Simulation summary

formula, system, functional, remark, O K-edge absorption onset shift relative to the same atom without the defect [eV], "ΔE_centroid (O K-edge XAS, relative to the same atom without the defect) [eV]"
amorphous InGaZnO4 quenched at 3 K/ps, "O atom (neighbours In at 2.05 Å (which has 5 O), In at 2.06 Å (4 O), In at 2.17 Å (5 O); 3.0 Å from the defect) at an O vacancy (charge +2; the missing O was bonded to 2 In, 1 Ga and 1 Zn; nearest metals In at 2.4 Å, In at 2.5 Å, Zn at 2.5 Å, Ga at 2.9 Å and Ga at 3.4 Å)", r2SCAN with half a core hole, such values missed their lab check; a learned potential made the glass, -0.63, -0.06